Simulation summary

Q: What does rev-vdW-DF2 give for SiH$_2$N(CH$_3$)$_2$(ads) → N(CH$_3$)$_2$(ads) + SiH$_2$(ads) on NiSi(010) (Ni–Si termination, axis order b < a < c)?
A: The r(N···Si) of the scissile bond in the transition structure is 2.41 Å, the modulus of the imaginary harmonic frequency of the transition structure on a rigid slab is 154 cm-1, the net Bader charge of the adsorbate at the transition state is -0.49 e and the change in forward activation energy on including zero-point energy is -0.04 eV.